Simulation summary

crystal; symmetry; case; lab value; method; remark; result
TmRuB2(101) slab; Pnma, #62; outermost layer TmRu, subsurface Tm; -; r²SCAN; -; "Δz of surface Tm (positive away from the slab center) -0.03 Å; Δz of surface Ru (positive away from the slab center) -0.25 Å"
Ge3TeSe2(11-20) slab; P3m1, #156; outermost layer Ge3TeSe2, subsurface Ge3TeSe2; -; r2SCAN+rVV10; -; surface energy σ 0.46 J m-2
M'-ytterbium tantalate(010) slab; -; outermost layer 2 O, subsurface Yb, from the bulk band edges; -; r²SCAN; -; conduction band minimum below the vacuum level 6.89 eV
BaNi2(AsO4)2; R-3, #148; -; -; r2SCAN+U; -; ΔEf -1.84 eV per atom
RaPbF4; P4/nmm, #129; -; -; r2SCAN+rVV10; -; "exfoliation energy (E_exf) 21.0 meV Å⁻²; E_exfoliation 36 meV per atom; monolayer ionization energy 5.91 eV"
CeNiAl4(001) slab; Cmcm, #63; outermost layer Al, subsurface CeNiAl; -; r²SCAN; -; work function 3.63 eV
zinc-blende SiGe; -; carbon dopant on a silicon site neighboring a germanium vacancy, alloy with ordered site occupancy; -; HSE06; C_Si–v_Ge(-2) can rearrange into a lower defect; net magnetic moment of the defect with charge -2 0 μB
SrSeO3 (strontium selenite); P2_1/m, #11; lanthanum dopant on a strontium site; -; HSE06; -; "transition level ε(+1/−1) measured from the VBM 3.68 eV; transition level ε(+1/−1) measured down from the CBM 1.47 eV"
57R-silicon carbide(10-14) slab; -; outermost layer Si (out of Si4C4), subsurface C (out of SiC), Si (out of SiC), half a layer of Si4C4, 2 C (out of SiC2), 2 Si, C, Si, half a layer of C, SiC (out of Si2C) and Si, from the bulk band edges; SiC (4H, P63mc): electron affinity 3.2 eV; r²SCAN; -; conduction band minimum below the vacuum level 3.62 eV
chalcopyrite Ga2AsP; I-42d; Ga vacancy; -; HSE06; further charges may be stable; "transition level ε(+1/−1) measured from the VBM 0.72 eV; transition level ε(+1/−1) measured down from the CBM 1.33 eV; transition level ε(−1/−2) measured from the VBM 0.76 eV; transition level ε(−1/−2) measured down from the CBM 1.29 eV; transition level ε(−2/−3) measured from the VBM 1.13 eV; transition level ε(−2/−3) measured down from the CBM 0.92 eV"
AgCuGa2O4; P-6m2, #187; neutral silver vacancy, Ag-rich conditions; -; r²SCAN; -; E_f (unrelaxed) 0.46 eV
Ti3IrS8; R-3m, #166; -; -; r2SCAN+rVV10; -; computed Eg (monolayer) 0.00 eV
CsCd4As3(001) slab; P4/mmm, #123; outermost layer half a layer of Cs, subsurface As, from the bulk band edges; -; r2SCAN+rVV10; -; valence band maximum below the vacuum level 2.00 eV
2H-MoS2; P63/mmc; Cl on S's site next to N on S's site; -; HSE06; -; "acceptor ionization energy (0/−1) 1.32 eV; transition level ε(0/−1) measured down from the CBM 0.12 eV"
La2O3; -; Cu migration by the interstitial mechanism, hexagonal, charge +1; -; RPA+ on HSE06's orbitals; this method missed its lab check; activation energy for migration in the (0 0 1) plane 0.48 eV
HoTaO4; C2/c; interstitial Ta; -; r2SCAN with HSE06 band edges; 4f levels left out; "transition level ε(+5/+3) measured from the VBM 3.06 eV; transition level ε(+5/+3) measured down from the CBM 2.65 eV; transition level ε(+3/+2) measured from the VBM 3.60 eV; transition level ε(+3/+2) measured down from the CBM 2.12 eV; transition level ε(+2/+1) measured from the VBM 3.60 eV; transition level ε(+2/+1) measured down from the CBM 2.11 eV"